Calculated properties

With r²SCAN+rVV10, we obtain for PtCd [P4/mmm] a total magnetic moment per atom of 0.0 μ_B/atom.
With r²SCAN+rVV10, we obtain for ordered Hg0.75Cd0.25S [I-42m] a total magnetic moment per atom of 0.0 μ_B/atom.